{"formula": "In2 S5 Zn2", "sg": "R3m", "xc": "r²SCAN+rVV10 shifted to the HSE06 gap", "long-wavelength limit of the optical refractive index n_∞": 2.61, "ε_∞": 6.82, "refractive index at 589 nm": 2.83, "birefringence in the long-wavelength limit": 0.183, "589 nm birefringence": 0.244, "direct optical absorption onset E_onset at 1 μm⁻¹ [eV]": 0.94}
{"formula": "Pd3Cu2Au3", "sg": "Pmmm", "xc": "r2SCAN", "⟨ε_2^inter⟩ (800–2500 nm)": 24}
{"formula": "Cr1 V7", "sg": "I4/mmm", "xc": "r2SCAN", "V 3d partial density of states at the Fermi level per eV per V atom": 1.33, "Cr 3d partial density of states at the Fermi level per eV per Cr atom": 1.14}
{"formula": "Nb3 O24 P6 Y1", "sg": "R3", "xc": "r2SCAN", "ΔE(VB1–VB2) [eV]": 0.00}